Computed values

crystal, space group, theory, result, lab value
Co₁₀Ni₁₂AlC₆, "Fm3̄m, no. 225", PBE, a-axis length 10.32 Å, -
3R-CuRhO₂, -, r2SCAN, a-axis length 3.089 Å; length of lattice vector c 17.07 Å; density ρ 7.008 g/cm3; average nearest-neighbor distance 1.887 Å; shortest Cu–neighbor distance in the first coordination shell 1.833 Å; longest center-to-vertex distance in the Cu coordination polyhedron 1.833 Å, "a = 3.075, c = 17.165 Å (CsCl2I type)"